Simulation summary

indium zinc oxide (amorphous, 1 In per 2 Zn), In atom (with a share of the trapped electrons; neighbours O at 2.07, 2.12, 2.21 and 2.25 Å; nearest metal Zn at 2.87 Å; 2.32 Å from the defect) at an O vacancy holding one H (charge -1; as H on metal; the missing O was bonded to 3 In and 1 Zn; nearest metals In at 2.2 Å, In at 2.2 Å, Zn at 2.3 Å, In at 2.3 Å and In at 3.1 Å) by r²SCAN (remark: a learned potential made the glass; it may ionize in a larger cell; metals trap two of the electrons, and in HSE06 such forms are almost never as stable as charge +1) → change in atomic-sphere s occupancy Δns (same atom, with the defect minus without) 0.06
N2H4 on fluorinated anatase-phase TiO2(101) with terminal and bridging F densities of 5.2 and 5.2 nm⁻², associative (non-dissociative) adsorption at 0.86 nm⁻² by r2SCAN+rVV10 → d_min(N_ads-Ti_surf) 2.23 Å, min. d(H···F), H-bond with the adsorbed molecule's N-H as the donor 2.08 Å, largest adsorption-induced change in N-H bond length 0.009 Å, largest Δd(N-N) on adsorption -0.003 Å
Sr and Zr co-doped wurtzite GaN (8.33% and 8.33% of cation sites, respectively), stress-free, Ga40Sr4Zr4N48 SQS supercell, one configuration by GGA-PBEsol (remark: not checked against measurements) → static dielectric constant perpendicular to c at fixed strain 11.70, static dielectric constant parallel to c at constant strain, ε∥^S 13.75
WC in P-6m2, WC-type structure, under a constant hydrostatic tension of 2 GPa, in tension along [2-1-10], other stresses relaxed, stress and strain counted from the hydrostatic state by RPBE → σ_true at 30% tensile strain 59.7 GPa
amorphous indium gallium zinc oxide with an atomic ratio of In:Ga:Zn = 2:3:1, Ga atom (with a share of the trapped electrons; neighbours O at 1.89, 1.91 and 2.01 Å; nearest metal Ga at 2.60 Å; 1.58 Å from the defect) at an O vacancy with one H 2.1 Å away (charge -1; as H on metal; the missing O was bonded to 1 In and 2 Ga; the metals nearest to the vacant site are Ga at 1.6 Å, Ga at 1.6 Å, In at 2.3 Å, Ga at 3.5 Å and Ga at 3.8 Å) by HSE06 on r2SCAN geometries (remark: such values missed their lab check; a learned potential made the glass; metals trap two of the electrons, and in HSE06 such forms are almost never as stable as charge +1) → C_Q(⁷¹Ga) -22.9 MHz, electric field gradient asymmetry parameter 0.82
ZnS(110) (B3 structure) with a partially dissociated H2S layer (1:1 with surface Zn, one-third present as SH + H), band of the S-H stretch of hydrogen-bonded SH2 bonded to Zn (the lower in wavenumber of 2 such; one mode per cell) at the reacting site before the step S-H* + MoO2Cl2 → S-MoO2Cl* + HCl, 1.2 nm² per periodic cell by r2SCAN+rVV10 → mean bond distance of the stretching bonds 1.381 Å, Cartesian interatomic force constant along the bond 17.4 eV/Å², hydrogen-bonding distance r(H···S) 2.19 Å
GaN(10-10) with F on all top-layer Ga sites and H on all top-layer N sites, one atom per site, recoil ejection of H from the surface, H coordinated to 1 N of the surface, topmost atom 0.65 Å higher, H kicked straight out along the normal, lateral cell area 0.99 nm², 0 K by PBEsol on r2SCAN geometries (remark: not checked against measurements) → single-point removal energy of neutral H with no geometry optimization 5.35 eV
AlSb in F-43m, Cu dopant on an Al site (Cu(Al)) by r2SCAN+rVV10 with HSE06 band edges (remark: this method missed its lab check on levels) → zero-phonon line energy E_ZPL for capture of an electron by the defect with charge -1 0.91 eV, relaxation energy for electron capture in charge state -1 0.10 eV, free-to-bound emission linewidth at 300 K (electron capture in charge state -1) 0.17 eV
the reaction Ni(tmeda)Cl2* → Ni(tmeda)Cl* + Cl* on Ni/Si-terminated NiSi(111) precovered with 5.2 CH3 per nm², 1.54 nm² cell, tmeda: tetramethylethylenediamine by r2SCAN+rVV10//rev-vdW-DF2 (remark: the same calculation in rev-vdW-DF2 missed its lab check on clean surfaces' barriers; DFT didn't follow the whole path; may be bound too weakly, as this method favours another spin; it binds differently on the clean surface) → transition-state destabilization relative to the clean surface, both energies referenced to the gas (positive = less stable) 2.65 eV
the aqueous cleavage of the Ge-O bond of Ge(OH)3-OSiH3 (a cluster model of SiGe's oxide) by acid hydrolysis with H3O⁺, 1 further explicit water, etchant at 1 mol/L, associative path by ωB97M-V/SMD//B3LYP-D4 (remark: this method missed its lab check; with so few waters the separated reactants lie too high, so the etchant seems too reactive) → electronic energy ΔE of the prereaction complex referenced to the free reactants -40.0 kJ mol⁻¹, ΔEel(separated reactants → TS1, Ge–O formation + H transfer) -12.1 kJ mol⁻¹, electronic energy of the first intermediate (adduct) relative to the separated reactants -14.0 kJ mol⁻¹, Eel(TS2, H transfer) − Eel(separated reactants) -14.3 kJ mol⁻¹, INT2 (adduct) electronic energy relative to infinitely separated reactants -21.0 kJ mol⁻¹, electronic energy of TS3 (Ge–O bond cleavage and H transfer) relative to separated reactants 0.0 kJ mol⁻¹
Ge(111), each top Ge atom capped by one H, after adsorption of 1.6 HCl nm⁻², 1.25 nm² slab cell by HSE06//r2SCAN+rVV10 (remark: a rebuilt layer, which a real surface needn't reach; r2SCAN+rVV10 missed its lab check on level shifts) → change in the vacuum level from the unmodified surface, with potentials aligned deep in the slab 0.75 eV
gas-phase dissociation Ga(OH)(Me-amd)2⁻ (rearranged) → Ga(Me-amd)2⁻ (rearranged) + OH, Me-amd: N,N'-dimethylacetamidinato by ωB97M-V//ωB97X-D3(BJ) (remark: not checked against measurements; the ion is at best metastable; a dipole-bound anion wouldn't show in this basis) → dissociation energy D_0 3.15 eV
Ru2Al3 in I4/mmm, freestanding 0.71 nm thick membrane with (001) surface orientation, made, 5-atomic-layer slab, both surfaces Al-terminated, unrelaxed spacing of 1.26 Å to the subsurface Ru layer, T = 300 K, transport along [110] by PBEsol + non-self-consistent spin-orbit coupling on rescaled r2SCAN geometries (remark: not checked against measurements) → ballistic conductance per unit width at E − EF = -0.2 eV 5.30 G₀/nm, ballistic conductance per unit width at E − EF = -0.1 eV 4.58 G₀/nm, ballistic conductance per unit width at E − EF = +0.1 eV 3.99 G₀/nm, ballistic conductance per unit width at E − EF = +0.2 eV 3.74 G₀/nm
monoclinic (P21/c) HfO2 with Ba on 3.12% of the cation sites and W on 3.12% of the cation sites, stress-free, one quasi-random Hf30BaWO64 cell by r²SCAN (remark: not checked against measurements) → ΔE relative to the polar Pca2_1 phase -46.1 meV per formula unit
beta-Si3N4, As dopant on a N site (As(N)), defect in charge state -2 on the 6h N site, As in off-site relaxation, free carriers not counted as phonon scatterers, 1×10²⁰ cm⁻³, directional average by r2SCAN + T-matrix and Boltzmann transport (remark: this method missed its lab check on dopants that give free carriers; the defect's scattering is probably a little low; may not be converged in the phonon mesh; this method makes the pure crystal's conductivity far too high) → lattice thermal conductivity κL at 200 K 87.8 W m-1 K-1, lattice thermal conductivity κL at 400 K 50.7 W m-1 K-1, lattice thermal conductivity κL at 600 K 38.3 W m-1 K-1
all-amorphous Al2O3-on-InGaZnO4 stack, In atom (bonded to 4 O at 2.08 to 2.29 Å and 1 In at 3.00 Å; 2.0 Å from the defect's centre; 6.0 Å into the amorphous InGaZnO4 from the other interface) at an O vacancy (charge 0; 6.4 Å into the amorphous InGaZnO4 from the interface) in a stack by PBEsol ΔSCF on HSE06 geometries (remark: atoms' shifts narrowly missed their lab check; one small model of the interface) → In 3d core-level shift (CLS) referenced to the same atom in the defect-free cell -0.24 eV, In 3d chemical shift due to initial-state effects, relative to the same atom in the defect-free system 0.33 eV, screening part of the defect-induced In 3d core-level shift (same atom, with vs. without the defect) -0.57 eV